DFT results

1. indium gallium aluminum phosphide In2Ga2AlP5 (R3m), (11-20)-oriented surface, film thickness 4.0 Å: PBE ionization potential 5.61 eV
2. As1 I1 Ni2(11-20) (P-6m2), film thickness 3.7 Å: PBE work function 4.61 eV
3. intermetallic Nb2W3Mo2 (R3m), neutral W antisite on the Mo site (next to 4 Nb and 4 W), cell size N_atoms = 28: PBEsol mean outward shift of the defect site's first shell of neighbours 0.004 Å, largest shift of a host atom 0.007 Å
4. ordered Ge0.5Si0.5O2(001) (P-42_1m), film thickness 11.2 Å: HSE06 calculated band gap 2.77 eV
5. indium gallium nitride In2GaN3 (P3m1), (11-20)-oriented surface, film thickness 6.8 Å: PBE ionization potential 5.31 eV
6. calcium cadmium arsenide CaCd2As2 (P-3m1), (11-20)-oriented surface, film thickness 4.5 Å: BLYP (remark: doubtful: it includes the strain energy of another functional's geometry) surface energy 0.38 J/m2
7. SnPbGe2Si20 (P1): PET-OMat-S (machine-learned potential) volume 21.9 Å³/atom
8. ordered PdSi0.5Ge0.5 (Pmc2_1): WC volume 15.5 Å³/atom
9. Cd2 Hg1 Se1 Te2 (P3m1): PBEsol formation energy -0.32 eV/atom
10. Ti2CuAl (Pmmm), (110) surface, 4.6 Å film: PBEsol work function 4.61 eV
11. tantalum nickel silicide TaNiSi (F-43m), neutral Ta vacancy defect, cell size N_atoms = 24: PBEsol density of states within about 0.4 eV of the Fermi level 0.398 states/eV per atom
12. table salt, (110) thin film, thickness ≈ 8 Å: PBE ionization potential 6.36 eV
13. barium copper arsenide BaCu2As2 (I4/mmm): PBEsol density of states within about 0.2 eV of the Fermi level 0.448 states/eV per atom
14. Zr2AlC MAX phase(11-20) (P6_3/mmc), film thickness 8.2 Å: r2SCAN calculated band gap 0.00 eV
15. intermetallic Co2Cu2Al (Imm2): rVV10 (remark: doubtful: it includes the strain energy of another functional's geometry) formation energy -0.07 eV/atom
16. lithium tetrachlorogallate (C2/m): HSE06@PBE calculated band gap 4.53 eV